r2SCAN+rVV10 run on clean (0001) facet of Co, reaction MoCl5 → MoCl4* + Cl* at a full inhibitor layer of aniline (bound by aniline → C6H6N* + ½ H2; 2.0 per nm²), less one molecule per cell,, cell footprint 1.47 nm² (remark: an unconfirmed saddle) finished: Bader charge on the reacting Co atom in the transition state = 0.14 e, Bader charge on the reacting Mo atom in the transition state = 1.36 e, Bader charge on the reacting Cl atom in the transition state = -0.59 e